Q: What does r²SCAN+rVV10 give for a surface Ru atom (bonded to 2 H and 9 Ru, and to N of the adsorbate; 0.1 Å above the adsorbate-free surface's top heavy atom; one of 3 alike) beside adsorbed atomic N on Ru(0001) fully covered with fcc-site H (surface concentration Γ = 0.99 nm⁻²) (remark: at best metastable, as a reacted form is lower; a bond of the surface opens)?
A: The shortest bond length Ru-H is 1.86 Å, the longest bond length Ru-H is 1.87 Å, the shortest bond length Ru-Ru is 2.61 Å, the longest bond length Ru-Ru is 2.75 Å and the bond length Ru-N (to the adsorbate) is 1.95 Å.